According to r2SCAN+D3(BJ), ordered HfS1.5Te0.5 (space group Pm) has an atomic volume of 25 Å3/atom. At the DFT (PBEsol) level, NiBa2N2 (space group I4/mmm) shows a formation energy of -0.5 eV per atom. At the PBEsol+DMFT level, the point defect Si_Ge in V6GeSb (space group Pm-3) (1 of 4 replaced) shows a largest screened d-shell local moment in the paramagnetic phase of 0.257 Bohr magnetons and an instantaneous d-shell moment (maximum over sites) of 1.900 Bohr magnetons. According to DFT (LDA), In5N3P2(11-20) surface (space group R3m) (t_film = 7.5 Å) has an ionisation energy of 5.4 eV.